Computed values

Calculations on a Pd$_{Al}$ center in w-aluminium nitride (charge -1, spin 1, about Cs symmetry, nucleus: Pd with 4 N at 2.13 to 2.16 Å, part of the defect and with the most spin) with DD-PBE0 on HSE06 geometries yield a local spin population from Voronoi analysis of 1.162 electrons.